First-principles data

## Y4Ga3Sn (Pmm2, #25)
LDA results
remark: doubtful: it includes the strain energy of another functional's geometry
formation energy per atom: -0.7 eV atom⁻¹

## RuSe4 (C2/m, #12)
optB86b-vdW results
remark: doubtful: it includes the strain energy of another functional's geometry
formation energy per atom: -0.1 eV atom⁻¹

## Ti3MoCu2 (P-3m1, #164)
MS-PBEl results
remark: doubtful: it includes the strain energy of another functional's geometry
formation energy per atom: -0.1 eV atom⁻¹

## Nb4SiC2P (P-6m2, #187)
PBEsol results
formation energy per atom: -0.8 eV atom⁻¹

## Y3As2Bi (P-3m1, #164), P3m1 ordered phase, 33% dissimilar pairs
WC results
remark: doubtful: it includes the strain energy of another functional's geometry
formation energy per atom: -1.4 eV atom⁻¹

## LiScPb2O6 (R3, #146)
SevenNet-0+D3(BJ) (machine-learned potential) results
formation energy per atom: -1.8 eV atom⁻¹

## RhCo5 (P-62m, #189)
r²SCAN results
formation energy per atom: 0.0 eV atom⁻¹

## Rb2GeBr4 (I4/mmm, #139)
WC results
formation energy per atom: -1.5 eV atom⁻¹

## YInPt2O7 (Imma, #74)
r²SCAN results
formation energy per atom: -1.8 eV atom⁻¹

## Fr2CuBr5 (P4/mmm, #123)
r²SCAN results
formation energy per atom: -1.3 eV atom⁻¹

## Ca6SnSiNF (F-43m, #216)
vdW-DF3-opt1 results
formation energy per atom: -1.3 eV atom⁻¹

## In2Sb4O8BrCl (I4/mmm, #139)
rSCAN results
formation energy per atom: -1.5 eV atom⁻¹

## IrNiCuAl (Pmmm, #47)
PET-OMat-S (machine-learned potential) results
formation energy per atom: -0.4 eV atom⁻¹

## Nb8Rh (Fmmm, #69)
HSE06 results
formation energy per atom: -0.2 eV atom⁻¹

## RbTmO2 (R-3m, #166)
PBEsol results
formation energy per atom: -2.5 eV atom⁻¹

## CoPt4Ni3Si4 (Pm, #6)
TPSS results
remark: doubtful: it includes the strain energy of another functional's geometry
formation energy per atom: -0.6 eV atom⁻¹

## ZrTaW (Imma, #74)
r²SCAN results
formation energy per atom: -0.1 eV atom⁻¹

## Ni3Fe4 (I4/mmm, #139)
r²SCAN results
remark: doubtful: it includes the strain energy of another functional's geometry
formation energy per atom: 0.0 eV atom⁻¹

## CdSnGePAs (P1)
LDA results
formation energy per atom: 0.0 eV atom⁻¹

## MoPdNi2Ge2 (P4mm, #99)
BLYP results
remark: doubtful: it includes the strain energy of another functional's geometry
formation energy per atom: -0.1 eV atom⁻¹

## Zn3S2Te (P63mc, #186)
GAM results
remark: doubtful: it includes the strain energy of another functional's geometry
formation energy per atom: -0.5 eV atom⁻¹

## GaIn4AsP4 (R3m)
rMS-RPBEl results
remark: doubtful: it includes the strain energy of another functional's geometry
formation energy per atom: -0.2 eV atom⁻¹

## Ta2RuCo (P4/mmm, #123)
SevenNet-l3i5 (machine-learned potential) results
formation energy per atom: -0.3 eV atom⁻¹

## SbTeSe4 (C2/c, #15)
optPBE-vdW results
remark: doubtful: it includes the strain energy of another functional's geometry
formation energy per atom: -0.1 eV atom⁻¹

## RbNaMgCdBi2 (Pmm2, #25)
SCAN+rVV10 results
remark: doubtful: it includes the strain energy of another functional's geometry
formation energy per atom: -0.4 eV atom⁻¹

## PbAg2SnS4 (I222), started as I222 (form 1)
PET-MAD-S 1.6 (machine-learned potential) results
formation energy per atom: -0.4 eV atom⁻¹

## Ta2Nb3Te4 (Cm, #8)
PBEsol results
formation energy per atom: -0.3 eV atom⁻¹

## Ge4S3Te (Amm2, #38)
SCAN results
remark: doubtful: it includes the strain energy of another functional's geometry
formation energy per atom: -0.1 eV atom⁻¹

## CuZnInSe3 (Cm, #8)
r²SCAN results
formation energy per atom: -0.6 eV atom⁻¹

## Pd2Sn (Cmc21)
MACE-MPA-0 (machine-learned potential) results
formation energy per atom: -0.5 eV atom⁻¹

## CoRh3As4S4 (R3, #146)
LDA results
remark: doubtful: it includes the strain energy of another functional's geometry
formation energy per atom: -0.7 eV atom⁻¹

## Ge3SeTe2 (Immm)
PET-OMAD-S (machine-learned potential) results
formation energy per atom: -0.1 eV atom⁻¹